{"compound": "CrO2Cl2 + SiH(CH3)3 → CrH(O)2Cl + SiCl(CH3)3 TS (ligand exchange, gas phase)", "system": "via the spin-singlet route", "method": "ωB97X-D3(BJ)", "d(Cr–Cl) of the breaking bond [angstrom]": 2.34, "Mayer bond order of the breaking Cr–Cl bond": 0.72, "d(Si–H) of the breaking bond [angstrom]": 1.78, "Mayer bond order of the breaking Si–H bond": 0.27, "length of the forming Cr–H bond [angstrom]": 1.60, "Mayer bond order of the forming Cr-H bond": 0.59}